First-principles data

formula  space group  case  theory  remark  result
Co3YO6  Cmcm, orthorhombic  -  r2SCAN meta-GGA  -  mass per unit volume 5.59 g/cm3; formation energy with respect to competing phases 4 meV atom⁻¹; cohesion energy 5.50 eV atom⁻¹
Al2W  P6422, hexagonal  -  r2SCAN, for the best-conducting or the mean polarisation  above a zero of ε1 at 0.56 eV that is too damped to count  lowest plasmon energy for the most conductive or the average polarisation 19.50 eV
Ac2Si2O7  P21/c  (001) surface  r2SCAN meta-GGA  -  surface energy γ 0.8 J/m2
AgPbZrNbO6  R3  -  a fit to the RPA's screening (on r2SCAN's bands)  -  range-separation parameter 1.41 Å⁻¹
cubic yttrium oxyfluoride  F-43m, cubic  -  r2SCAN, harmonic  -  min ω_opt(Γ) (r2SCAN, < 0 if imaginary) 268 1/cm; highest zone-centre mode frequency from r²SCAN, neglecting LO–TO splitting 434 1/cm; lowest r2SCAN phonon frequency at zone-boundary points q = G/2 (negative if imaginary) 129 1/cm; softest unstable phonon frequency calculated with the r2SCAN functional (negative, or 0 if there is none) 0 1/cm; highest lattice vibrational frequency from the r2SCAN meta-GGA 564 1/cm; average phonon frequency (r2SCAN) 304 1/cm
OsGe2  C2/m  -  r2SCAN meta-GGA  -  net transport spin polarization along the majority-spin direction 0.00 %; ω_p,min over all directions 0.47 eV; maximum plasma frequency over all directions 1.06 eV; ρλ 185.3 10⁻¹⁶ Ω m²; best-axis ρλ product 106.2 10⁻¹⁶ Ω m²; ρ × λ (worst-case axis) 425.4 10⁻¹⁶ Ω m²
Na4PoO5  P-1, triclinic  -  r2SCAN, without spin-orbit coupling, over all directions  -  effective mass of electrons 0.54 m_0
VAgCaO4  Pnma, orthorhombic  -  HSE06 hybrid DFT  -  computed band-gap energy 3.7 eV